DFT results

Q: What does DFT-HSE06 give for K₂TlBr₃(001) in Immm, no. 71 (20.9 Å film)?
A: The calculated smallest direct gap is 4.481 eV.

Q: What does DFT-r2SCAN give for the (110) surface of La2AgP2O in C2/m (8.0 Å film)?
A: The electron affinity is 2.34 eV.

Task: estimate the DFT-PBEsol result for PbCd₃SSe₃ in Pmm2, no. 25.
Answer: energy of formation -0.47 eV per atom

Q: What does SCAN+rVV10 give for a neutral Bi interstitial in PtPd9Bi2 in P4/mmm (24-atom cell, from the pure elements) (remark: doubtful: it includes the strain energy of another functional's geometry)?
A: The defect formation energy is 2.36 eV.

Q: What does optB86b-vdW give for I_Te (site 3 of 6) in WMoSTe₃ in Pm, no. 6 (1 in 12)?
A: The density of states within about 0.4 eV of the Fermi level is 0.352 states/eV per atom.

Task: estimate the MACE-MPA-0 (machine-learned potential) result for In₂BiO₅ in C2/c, no. 15.
Answer: volume 14.7 Å³ per atom

Q: What does MS0 give for the (100) surface of MgTl2Cl4 in C2/m (11.6 Å film)?
A: The electron affinity is 2.87 eV.

Q: What does DFT (LDA) give for a (110) film of PbSbO2I (about 11 Å thick (on the ordered crystal's own axes), with Br for the outermost I)?
A: The electron affinity is 3.77 eV.

Q: What does RS-DDH give for neutral v_Nb in AlHfNbO₆ in P4₂nm, no. 102 (36-atom cell)?
A: The calculated widest gap near the Fermi level is 2.363 eV, the calculated gap between filled and empty levels is 2.363 eV, the net spin moment of the cell is 5 μB and the largest spin moment on one atom is 1.110 μB.

Task: estimate the DFT-r2SCAN result for BaCa2ScTi2O9 in P-3m1.
Answer: density 4.450 g/cm³, mean distance to the nearest neighbour 2.090 Å, lattice constant a 5.633 Å, lattice constant c 6.820 Å, mean distance from Ba to its 12 nearest neighbours 2.835 Å and mean distance from Ca to its 12 nearest neighbours 2.796 Å

Q: What does TPSS give for the (001) surface of CsZnBr3 in C2/m (11.6 Å film)?
A: The electron affinity is 2.10 eV.

Task: estimate the PET-OMat-S (machine-learned potential) result for Ti₃Co₂ in P4/mmm, no. 123.
Answer: shear modulus (Hill average) 55.32 GPa, Young's modulus (Hill average) 146.9 GPa, elastic constant C11 211.3 GPa, elastic constant C12 110.2 GPa, elastic constant C13 109.5 GPa and elastic constant C33 197.7 GPa

Q: What does DFT-r2SCAN give for Rb₂HgGeSe₄(001) in I4̄2m, no. 121 (6.9 Å film)?
A: The electron affinity is 5.12 eV.

Task: estimate the SOGGA result for Sc₅Sb₄Se(100) in Immm, no. 71 (8.1 Å film) (remark: doubtful: it includes the strain energy of another functional's geometry).
Answer: surface energy 1.16 J/m²

Task: estimate the DFT-r2SCAN result for neutral v_S (site 2 of 3) in MnGa₂S₃Te in P1, no. 1 (35-atom cell, from the pure elements).
Answer: defect formation energy 2.95 eV

Q: What does HSE12s give for Ta₅Fe in C2/m, no. 12?
A: The net moment is 0.28 μB per atom.